Calculated properties

With DFT-r2SCAN, we obtain for IrRh2HfB in No. 123 a mean Bader charge on hafnium atoms of 1.94 e, a mean Bader charge on rhodium atoms of -0.54 e, a mean Bader charge on iridium atoms of -0.92 e and a mean Bader charge on boron atoms of 0.06 e.

With DFT-r2SCAN, we obtain for AgCuPt2 in No. 160 a mean Bader charge on platinum atoms of -0.29 e, a mean Bader charge on copper atoms of 0.37 e and a mean Bader charge on silver atoms of 0.20 e.